Calculated properties

compound & symmetry & functional & result \\
\hline
Lu₄Hf₃O₁₂ & P-1, #2 & r2SCAN & most intense Raman peak 457 cm⁻¹; strongest Raman peak area as % of total spectral area 10; scattering efficiency of the most intense Raman band 27 ×10⁻⁹ per cm per sr; Raman scattering efficiency dS/dΩ summed over all modes 280 ×10⁻⁹ per cm per sr; average electronic contribution to the dielectric constant 4.15 \\
M'-TmTaO₄ & - & HSE06 & optical dielectric constant 4.12; refractive index (RI) 2.03; Δn 0.077; reflectance in the transparent region below the gap 0.115; electronic part of the polarisability (α_el) 8.64 Å³ per formula unit \\